compound & system & theory & remark & ε_vert(0→+1) − E_VBM(a-Si3N4) [eV] & reorganisation energy released in charge state +1 after vertical charge transition from 0 [eV] & configuration coordinate displacement ΔQ for the +1/0 transition [amu^½ Å] \\
\hline
P on Si's site near the interface of SiO2 on Si3N4 & 0.9 Å into the amorphous SiO2 from interface 2, at a site bonded to 1 N + 3 O & HSE & one site in one model; a metastable level; this method missed its lab check & -0.14 & 2.77 & 5.3 \\